Computed values

crystal & symmetry & system & theory & remark & static dielectric constant & observed \\
\hline
RbK2P & Fm-3m & - & DFT (PBEsol) & doubtful & 19.3 & - \\
BaGeTe2 & R-3m & - & DFT (PBEsol) & doubtful: two programs disagree under PBEsol & 46.3 & - \\
AgIn$_2$LiS$_4$ & I$\bar{4}$ & lattice parameters set to LiAgGa$_2$S$_4$ values & r2SCAN meta-GGA & - & 8.3 & - \\
ordered MgS$_{0.25}$Te$_{0.75}$ & Pmm2 & - & DFT (PBEsol) & - & 8.0 & - \\
ordered Hf$_{0.5}$Ti$_{0.5}$GeO$_4$ & I$\bar{4}$ & - & r2SCAN meta-GGA & - & 22.6 & - \\
BiNa$_2$Te$_4$Y & P2/m & biaxial ε$_∥$ = -2%, (100) plane & DFT (PBEsol) & - & 22.5 & - \\
MgSnTe$_4$Zn$_2$ & I$\bar{4}$ & - & DFT (PBEsol) & - & 14.1 & - \\
coesite (silica) & - & biaxial ε$_∥$ = -0.5%, (010) plane & r2SCAN meta-GGA & - & 5.1 & unstrained SiO2 (amorphous, quartz glass): static permittivity = 3.8 \\
PbFCl-type BaClF & - & - & r2SCAN+D4 & - & 8.1 & - \\
scandium niobate & C2/m & - & DFT (PBEsol) & - & 22.1 & - \\
scheelite-type strontium molybdate & - & - & r2SCAN meta-GGA & - & 9.2 & static permittivity = 9.49 (ceramic, microwave frequency) \\
C$_2$F$_4$Lu$_3$Sc & Cm & - & r2SCAN meta-GGA & doubtful & 23.4 & - \\